{"compound": "quartz-type germanium dioxide(0001) slab", "system": "9.5 Å slab", "method": "HSE06@PBE", "ionization energy [eV]": 9.61}
{"compound": "Al₂InSb₆Sc₃", "space_group": "P4mm, No. 99", "system": "neutral v_Al center (site 1 of 2), 48-atom cell, chemical potentials of the pure elements", "method": "PBE", "formation energy [eV]": 0.32}
{"compound": "hexagonal iron selenide", "method": "LAK", "density of states within about 0.4 eV of the Fermi level [states/eV per atom]": 1.023, "spin polarisation near the Fermi level [%]": -46.33, "largest spin moment on one atom [μB]": 3.198}
{"compound": "Al₄CuRh(1 0 0) slab", "space_group": "I422, No. 97", "system": "9.0 Å slab", "method": "PBEsol", "work function [eV]": 4.39}
{"compound": "C₂Hf₂N₃Ti₃", "space_group": "R3m, No. 160", "system": "neutral v_Ti center (site 3 of 3), calculated in a cell of 40 atoms", "method": "LDA", "density of states within about 0.4 eV of the Fermi level [states/eV per atom]": 0.276}
{"compound": "Ag₂O₄Zn", "space_group": "I4₁/amd, No. 141", "system": "neutral v_Zn center, calculated in a cell of 28 atoms", "method": "PBEsol", "net spin moment of the cell [μB]": 2, "largest spin moment on one atom [μB]": 0.265}
{"compound": "NbS₂ (niobium disulfide)", "space_group": "P6₃/mmc, No. 194", "method": "LDA+SOC", "calculated band gap [eV]": 0.00, "observed": "band gap 0 eV (2H, a metal, no gap)"}
{"compound": "AuBiCuSn", "space_group": "P3m1, No. 156", "method": "PET-OMat-S (machine-learned potential)", "elastic constant C44 [GPa]": 18.20}